According to LDA, Y4AgZn in #123 has a formation energy of -0.21 eV/atom.
According to PBEsol+SOC, MgLa2TlN in #123 (remark: doubtful: it includes the strain energy of another functional's geometry) has a formation energy of -0.79 eV/atom.